Computed values

Q: What does HSE06 hybrid DFT give for the F-N pair (F_{O}–N_{O}) in monoclinic hafnium dioxide (charge +1, spin 1/2, on the O site with 3 Hf at a mean 2.08 Å and the O site with 3 Hf at a mean 2.08 Å, about C1 symmetry, nucleus: O with 3 Hf at 2.03 to 2.15 Å, 2.72 Å from the atom with the most spin) (remark: this charge is never the stable one)?
A: The isotropic ¹⁷O hyperfine coupling a is -15.5 MHz, the axial ¹⁷O hyperfine coupling b (A∥ = a + 2b) is -7.19 MHz, the quadrupole coupling eQVzz/h of ¹⁷O is 1.00 MHz, the field-gradient asymmetry η is 0.78, the net spin on the atom (in its Voronoi cell) is 0.042 electrons and the net s spin on the atom (in its PAW sphere) is 0.002 electrons.

Task: estimate the r2SCAN meta-GGA result for an In atom (bonded to 5 O; to 6 O without the defect; 3.45 Å from the defect) at an O vacancy holding one H (charge +1; as H on metal; the missing O was bonded to 1 In, 1 Ga and 1 Zn; nearest metals Zn at 1.8 Å, Ga at 2.0 Å, In at 2.7 Å, Zn at 3.3 Å and Zn at 3.4 Å) in non-crystalline In–Ga–Zn oxide with [In]:[Ga]:[Zn] = 5:1:6 (remark: not checked against measurements; a learned potential made the glass; without the cell's charged background, about 0.2 eV higher per unit of positive charge; with the core hole its sign may differ).
Answer: initial-state In 1s binding-energy shift (relative to its element's mean in the defect-free film) 0.01 eV and initial-state In 1s binding-energy shift (relative to the same atom without the defect) -0.01 eV

Q: What does r²SCAN molecular dynamics give for one impact of a neutral 25 eV Ar atom on initially bare Cu(111), after adding 9.1 Cl per nm² (incident along the normal, on a line that passes 0.30 Å from Cu 0.5 Å below the top and 1.30 Å from Cu 2.5 Å below the top, slab at 0 K) (remark: not checked against measurements; one trajectory, not a mean)?
A: The kinetic energy of the reflected Ar is 3.31 eV, the share of its energy that the reflected Ar keeps is 13.2 %, the exit angle of the reflected Ar (from the normal) is 5 degrees and the scattering angle of the reflected Ar (from its incident direction) is 175 degrees.

Task: estimate the B2GP-PLYP-D3(BJ)//ωB97X-D3(BJ) result for the gas-phase ion-pair formation e⁻ + InMe(AsH3) → InMe⁻ + AsH3⁺ + e⁻ (remark: not checked against measurements).
Answer: thermochemical threshold energy at 0 K 9.72 eV

Task: estimate the transition-state theory on r²SCAN+rVV10 result for the reaction AcOH → OAc* + H* (by O-H scission; AcOH = acetic acid) on bare (0001) face of cobalt (0.84 nm² surface unit cell, gas-phase pressure of 10 Pa) (remark: this method missed its lab check on sticking probabilities).
Answer: Arrhenius activation energy of the reaction from the adsorbed state (250 °C) 0.10 eV, log10 of the prefactor of the reaction from the adsorbed state in s⁻¹ (250 °C) 12.6, log10 of the rate constant of the reaction from the adsorbed state in s⁻¹ (250 °C) 11.7, log10 of the reverse rate constant in s⁻¹ (250 °C) 2.7 and log10 of the reaction probability per collision (250 °C) 0.0

Q: What does rev-vdW-DF2 give for the formation of Mo(HI)(NH)* from Mo(NH2)I* on the Mo/N-terminated (001) surface of β-Mo2N (remark: this method missed its lab check; the program warned about an electronic state; a lower path, on which other bonds change too, may exist; the barrier may be too low, as DFT didn't follow the whole path)?
A: The activation barrier from the adsorbed reactant is 3.27 eV.

Task: estimate the PBEsol + non-self-consistent spin-orbit coupling on rescaled r²SCAN geometries result for a free-standing 0.97 nm diameter [10-10] nanowire of tungsten monocarbide (WC) [P-6m2, hexagonal] (36 atoms/cell, cell formula W18C18, 300 K, I ∥ wire axis) (remark: not checked against measurements; a slightly lower magnetic state may exist).
Answer: ballistic conductance (Fermi level shifted by -0.2 eV) 1.98 G₀, ballistic conductance (Fermi level shifted by -0.1 eV) 1.75 G₀, ballistic conductance (Fermi level shifted by +0.1 eV) 2.34 G₀ and ballistic conductance (Fermi level shifted by +0.2 eV) 2.04 G₀

Task: estimate the r2SCAN meta-GGA result for an O atom (bonded to 1 In, 1 Ga and 1 Zn at 1.84 to 2.10 Å) in non-crystalline In–Ga–Zn oxide with [In]:[Ga]:[Zn] = 3:1:2 (quenched sample no. 4, free of defects) (remark: such values missed their lab check; a learned potential made the glass).
Answer: quadrupole coupling C_Q of ¹⁷O 5.88 MHz and field-gradient asymmetry η 0.45

Q: What does rev-vdW-DF2 give for the surface reaction Al(CH3)F_ads → AlF_ads + CH3_ads over Mo(111) (remark: this method missed its lab check)?
A: The activation barrier from the adsorbed reactant is 0.49 eV.

Task: estimate the ωB97M-V/SMD//B3LYP-D4 result for Si–O bond cleavage in Si(OH)3-OSiH3 (a cluster model of SiO2) by H2O2 in aqueous solution with the reagent's O–O bond left intact (associative pathway, 3 additional explicit waters, etchant concentration 1 mol/L) (remark: this method missed its lab check).
Answer: Gibbs energy barrier at 25 °C (largest rise from the reactants or any minimum reached first) 89.8 kJ/mol, log10 of the Eyring rate per bond in s⁻¹ (25 °C, 1 mol/L of etchant) -2.9 and log10 of the second-order Eyring rate constant per bond in L mol⁻¹ s⁻¹ (25 °C, dilute limit) -2.9

Task: estimate the rev-vdW-DF2//r²SCAN+rVV10 result for F2 on unpassivated InP(110) (coverage 0.68 per nm², reacted: split into F (on P) and F (on In), 1 F-F bond opened) (remark: the same calculation in r2SCAN+rVV10 missed its lab check).
Answer: reactive adsorption energy from the gas (negative if exothermic) -5.98 eV

Q: What does DFT-LDA give for B-doped layered hexagonal AlN (8.33% of cation sites, layers held flat) (in-plane cell vectors of the wurtzite phase's (0001) plane scaled by +2% biaxial strain, one special quasi-random Al44B4N48 cell) (remark: not checked against measurements)?
A: The energy relative to the wurtzite film is 267.7 meV per formula unit.

Q: What does RPBE ΔSCF on r²SCAN+rVV10 geometries give for a Cl atom (bonded to H, and to Ru of the surface) of intact adsorbed HCl on clean RuAl(110) surface (adsorbed at an areal density of 1.00/nm²) (remark: not checked against measurements; at best metastable, as a reacted form is lower)?
A: The core-level Cl 2p3/2 binding-energy shift (relative to Cl bonded to H in gaseous HCl, after adding the adsorbate-free surface's work function) is -2.17 eV.

Q: What does HSE06 hybrid DFT give for C on Al's site in α-Al2O3 [R-3c] (charge 0, spin 1/2, about C3 symmetry, nucleus: Al with 6 O at 1.86 to 1.96 Å, 5.72 Å from the atom with the most spin, mean of 3 alike) (remark: the isotropic part lacks core polarization)?
A: The isotropic ²⁷Al hyperfine coupling a is 2.08 MHz and the axial ²⁷Al hyperfine coupling b (A∥ = a + 2b) is 0.21 MHz.

Task: estimate the HSE06 ΔSCF on r²SCAN+rVV10 geometries result for an N atom (in C2H7GaN; bonded to 2 H and Ga; accepting 2 H bonds from N, donating an H bond to N) of the adsorbed product of the step N-GaEt2* + NH3 → N-GaEt(NH2)* + C2H6 (earlier: GaEt3 binds at N-H and loses Et as C2H6) on NH2/NH-terminated β-Si3N4(0001) with 6.0 NH2 nm⁻² and 6.0 NH nm⁻² (adsorbed at an areal density of 0.67/nm²) (remark: its lab check passed, but had no case like this; the product may have lower forms).
Answer: core-level N 1s binding energy (from the vacuum level of the adsorbate-free surface, calibrated to one measured line) 401.23 eV and core-level N 1s binding-energy shift (relative to the substrate's own line) 0.79 eV

Q: What does ωB97X-D3(BJ) give for gaseous Co(O)H (name: hydridooxocobalt)?
A: The harmonic wavenumber (mode 1 of 4 in ascending order) is 97 cm-1, the harmonic wavenumber (mode 2 of 4 in ascending order) is 105 cm-1, the harmonic wavenumber (mode 3 of 4 in ascending order) is 839 cm-1 and the harmonic wavenumber (mode 4 of 4 in ascending order) is 1801 cm-1.